r2SCAN+rVV10 run on monolayer WSe2 on Zn(10-10) finished: change of vacuum level on adding the sheet = -0.026 eV
r2SCAN+rVV10 run on monolayer phosphorene on Cd(10-10) finished: change of vacuum level on adding the sheet = 0.285 eV
r2SCAN+rVV10 run on Zn(10-10)/monolayer WSi2N4 contact finished: change of vacuum level on adding the sheet = -0.326 eV
r2SCAN+rVV10 run on Cd(10-10)/monolayer α-In2Se3 (octahedral In down) contact finished: change of vacuum level on adding the sheet = -0.279 eV
r2SCAN+rVV10 run on Zn(10-10)/monolayer PtSe2 contact finished: change of vacuum level on adding the sheet = 0.428 eV